Ta₅Co (010) surface (Cmmm, orthorhombic), 19.9 Å film | hybrid DFT (HSE06) | density of states within about 0.2 eV of the Fermi energy 0.727 states/eV per atom
TaRuCoZn (110) surface (F-43m, cubic), 4.2 Å film | hybrid DFT (HSE06) (remark: doubtful) | density of states within about 0.2 eV of the Fermi energy 0.531 states/eV per atom
Ru₂Ir₃Zn (110) surface (P4/mmm, tetragonal), 3.8 Å film | HSEsol | density of states within about 0.2 eV of the Fermi energy 1.045 states/eV per atom
Sr₂Pd₂Ga, (100) slab, about 10 Å thick (on the ordered crystal's own axes), with Ba for the outermost Sr | DFT-PBEsol | density of states within about 0.2 eV of the Fermi energy 0.580 states/eV per atom
IrRh₂Ni₂Al₅ (R3m, rhombohedral) | hybrid DFT (HSE06) | density of states within about 0.2 eV of the Fermi energy 0.327 states/eV per atom
BaIr4In6 (I-42m), (001) surface, 9.9 Å film | optB88-vdW | density of states within about 0.2 eV of the Fermi energy 0.670 states/eV per atom
ScCuIn (11-20) surface (P6₃/mmc, hexagonal), 4.5 Å film | DFT (r2SCAN) | density of states within about 0.2 eV of the Fermi energy 0.985 states/eV per atom
Mg4Au3Cu (R-3m), (11-20) surface, 4.6 Å film | hybrid DFT (HSE06) (remark: doubtful) | density of states within about 0.2 eV of the Fermi energy 0.364 states/eV per atom
Cu₂Al, (001) slab, about 11 Å thick, with Sn for the outermost Al | hybrid DFT (HSE06) | density of states within about 0.2 eV of the Fermi energy 0.259 states/eV per atom
VNi₃, (10-10) slab, about 8 Å thick, with Co for the outermost Ni | BEEF-vdW (remark: doubtful) | density of states within about 0.2 eV of the Fermi energy 0.891 states/eV per atom | DOS spin polarization near EF -31.09 % | maximum atom-resolved spin moment 1.416 μ_B
TiAu3Zn2 (P4/mmm), (110) surface, 4.3 Å film | DFT (r2SCAN) | density of states within about 0.2 eV of the Fermi energy 0.505 states/eV per atom | DOS spin polarization near EF 8.17 % | maximum atom-resolved spin moment 1.232 μ_B
Ni₂AuIn₂ (100) surface (P4/mbm, tetragonal), 10.3 Å film | hybrid DFT (HSE06) | density of states within about 0.2 eV of the Fermi energy 0.393 states/eV per atom
Y₃Ru₂Au (P4/mmm, tetragonal) | r2SCAN+D3(BJ)+SOC | density of states within about 0.2 eV of the Fermi energy 0.506 states/eV per atom
HfTaSe₂Te₂ (P2/m, monoclinic), two-dimensional crystal, 1 layer | HSE06+D3(BJ) | density of states within about 0.2 eV of the Fermi energy 0.374 states/eV per atom
RhCo₂ (100) surface (P4/nmm, tetragonal), 3.9 Å film | DFT-PBEsol | density of states within about 0.2 eV of the Fermi energy 1.544 states/eV per atom | DOS spin polarization near EF -38.15 % | maximum atom-resolved spin moment 1.930 μ_B
TaWO₄ (Cm, monoclinic) | rVV10 | density of states within about 0.2 eV of the Fermi energy 0.381 states/eV per atom | Hill-averaged shear modulus GH 57.10 GPa | aggregate Young's modulus Y (VRH) 145.0 GPa | Voigt-Reuss-Hill Poisson ratio ν_VRH 0.270
WMo₂Si₆ (Fmmm, orthorhombic) | HSE12+SOC | density of states within about 0.2 eV of the Fermi energy 0.046 states/eV per atom
NbW4Mo (Amm2), (010) surface, 9.5 Å film | r2SCAN+SOC | density of states within about 0.2 eV of the Fermi energy 0.767 states/eV per atom
Ca₃PdGa₃Ge₂ (10-10) surface (P-62m, hexagonal), 6.0 Å film | DFT (r2SCAN) | density of states within about 0.2 eV of the Fermi energy 0.811 states/eV per atom
CuAl₄ (I4/mmm, tetragonal) | DFT (LDA) | density of states within about 0.2 eV of the Fermi energy 0.343 states/eV per atom
CaRhNiSi2 (I-4m2), (100) surface, 5.9 Å film | MS-B86bl | density of states within about 0.2 eV of the Fermi energy 0.510 states/eV per atom
BaRuIrAs₂, (100) slab, about 8 Å thick, with Co for the outermost Ru | HSEsol | density of states within about 0.2 eV of the Fermi energy 0.103 states/eV per atom | DOS spin polarization near EF 17.95 % | maximum atom-resolved spin moment 1.497 μ_B
MnCo₅Ga₄ (P4/mmm, tetragonal) | DFT-PBEsol | density of states within about 0.2 eV of the Fermi energy 0.592 states/eV per atom | DOS spin polarization near EF 43.31 % | Hill-averaged shear modulus GH 85.62 GPa | aggregate Young's modulus Y (VRH) 224.9 GPa | single-crystal elastic constant C11 263.0 GPa | single-crystal elastic constant C12 162.0 GPa
Ti₂Te (I4/mmm, tetragonal) | LDA+SOC | density of states within about 0.2 eV of the Fermi energy 0.802 states/eV per atom | average electron speed at the Fermi level 3.596 10⁵ m/s
AgAl (001) surface (P2₁/m, monoclinic), 13.3 Å film | hybrid DFT (HSE06) (remark: doubtful) | density of states within about 0.2 eV of the Fermi energy 0.218 states/eV per atom
PtPd2Te3Se3 (R3), sheet, 2 layers | r2SCAN+D3(BJ) (remark: doubtful) | density of states within about 0.2 eV of the Fermi energy 0.226 states/eV per atom
Nb₅Al (010) surface (Cmmm, orthorhombic), 13.6 Å film | BEEF-vdW | density of states within about 0.2 eV of the Fermi energy 1.055 states/eV per atom
BaMg2AuZn (I4mm) | MS1 | density of states within about 0.2 eV of the Fermi energy 0.677 states/eV per atom
BaMgAu (101) surface (P4/nmm, tetragonal), 11.9 Å film | vdW-DF3-opt1 | density of states within about 0.2 eV of the Fermi energy 0.801 states/eV per atom
Cu3Au-type TaIr₃ (311) surface, 3.5 Å film | hybrid DFT (HSE06) | density of states within about 0.2 eV of the Fermi energy 0.665 states/eV per atom
Ta₃W₂Mo (100) surface (P2/m, monoclinic), 11.2 Å film | r2SCAN+SOC | density of states within about 0.2 eV of the Fermi energy 0.898 states/eV per atom
NbWS₃Se (P2₁/m, monoclinic), two-dimensional crystal, 2 layers | r2SCAN+rVV10+SOC | density of states within about 0.2 eV of the Fermi energy 0.405 states/eV per atom